formula  system  functional  remark  result
HfCl4 adsorbed at the bare (110) facet of InAs  molecular adsorbate, areal density 0.64 nm⁻²  RPBE-D3//r²SCAN+rVV10  the same calculation in r2SCAN+rVV10 missed its lab check  adsorption energy E_ads (negative = exothermic) -0.95 eV
single-layer WS2  recoil ejection of S from the surface, kick 25° from the outward normal at a random open azimuth to the S atom, which has 3 S-W bonds to the surface and is outermost, 1.39 nm² cell at 0 K  HSE06 on r²SCAN geometries  not checked against measurements  energy to remove a neutral S atom to infinity without relaxation 6.37 eV
clean (100) surface of TiN  surface N atom (bonded to 5 Ti, and to Mo of the adsorbate; level with the adsorbate-free surface's top heavy atom) beside the adsorbed product of the step MoF6 → MoF5* + F*, adsorbate coverage of 0.86 per nm²  r²SCAN on r²SCAN+rVV10 geometries  the program warned about the relaxation's electronic state; may be in another magnetic state; the product may have lower forms  atoms-in-molecules (AIM) charge on N in the ground state -1.79 e
4H-silicon carbide  interstitial O next to interstitial O (O_i–O_i), 4H polytype, charge +1, spin 1/2, about Cs symmetry, nucleus: C with 1 O at 1.39 Å and 2 Si at 1.81 Å, with the most spin  HSE06  this charge is never the stable one  ¹³C Fermi contact term a 106 MHz; dipolar part of the ¹³C hyperfine interaction, (A∥ − A_iso)/2 74.8 MHz; spin density integrated over the atom's Voronoi cell 0.711 electrons; spin-up minus spin-down s occupation in the atom's PAW sphere 0.028 electrons; Np↑ − Np↓ in the atom's PAW sphere 0.400 electrons